## wurtzite AlN in P63mc, Re on Al's site, charge -1, spin 5/2, about C3v symmetry, nucleus: N with 3 Al at 1.84 to 1.85 Å and 1 Re at 2.15 Å, 2.15 Å from the atom with the most spin, mean of 3 alike
DD-PBE0 on HSE06 geometries results
isotropic ¹⁴N hfcc: 2.12 MHz
axial part b of the ¹⁴N hyperfine interaction (A∥ = a_iso + 2b): -0.19 MHz
¹⁴N NQCC: 0.66 MHz
net unpaired spin inside the atomic Voronoi polyhedron: 0.204 electrons

## h-BN in P63/mmc, No. 194, oxygen-oxygen pair (O(N)–O(N)), at the measured lattice, charge +1, spin 1/2, about Cs symmetry, nucleus: N with 3 B at 1.44 Å, 3.11 Å from the atom with the most spin
PBEsol on HSE06 geometries results
isotropic ¹⁴N hfcc: 9.61 MHz
axial part b of the ¹⁴N hyperfine interaction (A∥ = a_iso + 2b): 1.77 MHz
¹⁴N NQCC: 0.12 MHz
net unpaired spin inside the atomic Voronoi polyhedron: 0.045 electrons

## hexagonal GaN, iridium incorporated on the gallium sublattice, charge 0, spin 1, about Cs symmetry, nucleus: N with 3 Ga at 1.91 to 1.96 Å and 1 Ir at 2.04 Å, 2.04 Å from the atom with the most spin, mean of 2 alike
HSE06 hybrid DFT results
isotropic ¹⁴N hfcc: 7.96 MHz
axial part b of the ¹⁴N hyperfine interaction (A∥ = a_iso + 2b): 2.24 MHz
¹⁴N NQCC: 0.78 MHz
η: 0.39
net unpaired spin inside the atomic Voronoi polyhedron: 0.149 electrons
site-projected net spin of s character (PAW sphere): 0.006 electrons